mBEEF predicts that Ti3TaC2N2 (space group R-3m) has a density of states within about 0.4 eV of the Fermi level of 0.361 states/eV per atom.

r²SCAN gives the (100) face of MnAl3 (space group P42/mnm) (film 6.2 angstroms in thickness) a surface energy of 1.6 J/m2.

DFT-LDA gives the (010) surface of Ag6ZnGa5 (space group C2/m) (8.7 Å film) (remark: doubtful: it includes the strain energy of another functional's geometry) a surface energy of 0.9 J/m2.

r²SCAN predicts that CeNiSi4 (space group Cmcm) has a formation energy of -0.4 eV/atom.

r²SCAN predicts that a thin film exposing the (110) face of Cs2TcBr6 (thickness: approx. 11 Å, indexing: ordered cell) has a density of states within about 0.2 eV of the Fermi level of 1.533 states/eV per atom.

HSE predicts that the (001) face of ZnVO3 (space group P-1) (film 5.0 angstroms in thickness) has a mean distance to the nearest neighbour of 1.796 Å, a distance between the film's outermost nuclei of 3.594 Å and a shortest distance between two atoms of 1.659 Å.

HSE12s predicts that Pb_Pt (11-fold site) in Pt2Ge (space group P31m) (1/18 substitution) has a density of states within about 0.4 eV of the Fermi level of 0.173 states/eV per atom.

HSE predicts that the (010) surface of W7Ag (space group Cmmm) (11.1 Å film) has a work function of 4.8 eV.

HSE gives La3Al3Si (space group Imm2) a density of states within about 0.2 eV of the Fermi level of 0.562 states/eV per atom.

GW (G0W0@r2SCAN) predicts that the (001) face of low-cristobalite beryllium fluoride (film 8.3 angstroms in thickness) (remark: doubtful) has a calculated band gap of 12.5 eV.

DFT-LDA predicts that the (100) surface of WRhNi6 (space group I4/mmm) (3.6 Å film) (remark: doubtful) has a work function of 5.0 eV.

GGA-PBEsol predicts that CaIr4Si2 (space group P42/mnm) has a density of states within about 0.4 eV of the Fermi level of 0.656 states/eV per atom, a shear modulus (Hill average) of 87.51 GPa, a Young's modulus (Hill average) of 231.9 GPa, an elastic constant C11 of 297.1 GPa, an elastic constant C12 of 199.1 GPa and an elastic constant C13 of 154.3 GPa.

HISS predicts that Zn substituting for Ni in NiAl3 (space group Pnma) (1 in 8) (remark: doubtful) has a density of states within about 0.4 eV of the Fermi level of 0.207 states/eV per atom.

PBEsol+DMFT gives a neutral Pt vacancy in PtNiCu2 (space group P4/mmm) (32-atom cell) a largest lasting moment of a d shell in the paramagnet of 0.501 μB and a largest instantaneous moment of a d shell of 1.026 μB.

HISS+SOC predicts that Pt2Cu (space group Pnma) has a calculated band gap of 0.0 eV.

r²SCAN gives Zr substituting for Ta in Ta2Co (space group I4/mcm) (1 in 16) a lattice constant a of 6.093 Å, a lattice constant c of 4.992 Å, a mean distance from the doped site to its 15 nearest neighbours of 3.002 Å and a change in volume per atom of 0.977 %.

vdW-DF2 predicts that Mg_Mn in MnFeAs (space group F-43m) (1/8 substitution) (remark: doubtful) has a density of states within about 0.4 eV of the Fermi level of 0.783 states/eV per atom, a spin polarisation near the Fermi level of 75.18 %, a net spin moment of the cell of 11 μB and a largest spin moment on one atom of 2.643 μB.

r²SCAN gives ScInZnSe3 (space group Cmcm) a hole mass (harmonic mean over directions) of 0.787 m_e.

SCAN+rVV10 predicts that neutral Se_Cr (next to 3 S and 3 Se) in Cr2S3Se (space group P3m1) (24-atom supercell, elemental reference states) (remark: doubtful: it includes the strain energy of another functional's geometry) has a formation energy of 5.7 eV.

rev-vdW-DF2 predicts that NbCl3Br (space group C2/m) has a mean electron effective mass of 1.92 m_e.

HSE gives Na_Hf in Hf2TiInC (space group P2/m) (1/12 substitution) a substitution energy of 1.8 eV.

r²SCAN predicts that neutral V_As (next to 4 As, 4 Nb and 1 Ti) in TiNbSi2As2 (space group P4mm) (supercell of 24 atoms) has a mean outward shift of the defect site's first shell of neighbours of 0.004 Å and a largest shift of a host atom of 0.084 Å.

rev-vdW-DF2 predicts that the (100) surface of In3GaAl2N6 (space group C2) (14.9 Å film) has a calculated smallest direct gap of 0.943 eV.

MVS gives the (100) surface of CaIrPtSi2 (space group P4/nmm) (6.1 Å film) a work function of 4.0 eV.